Computed values

When BeTl$_{2}$GeTe$_{4}$ [No. 42] is calculated with DFT (PBEsol), the E$_{form}$ is -0.17 eV atom⁻¹. When Pt$_{6}$In$_{8}$Si (platinum indium silicide) [No. 148] is calculated with DFT (r2SCAN), the E$_{form}$ is -0.57 eV atom⁻¹.